Simulation summary

PBEsol+DMFT at 600 K gives CrP2O6 [C2] (double counting: following, kelvin: 600) a mean lasting moment of the Cr atoms by DMFT of 3.9 μB.

PBEsol+DMFT at 600 K gives double perovskite Ca2CrSbO6 (double counting: following, kelvin: 600) a mean lasting moment of the Cr atoms by DMFT of 2.9 μB.

PBEsol+DMFT at 600 K gives La2AlCrO6 [R-3] (double counting: following, kelvin: 600) a mean lasting moment of the Cr atoms by DMFT of 2.9 μB.

PBEsol+DMFT at 600 K predicts that Y3CrO6 [R3] (double counting: following, kelvin: 600) has a mean lasting moment of the Cr atoms by DMFT of 2.9 μB.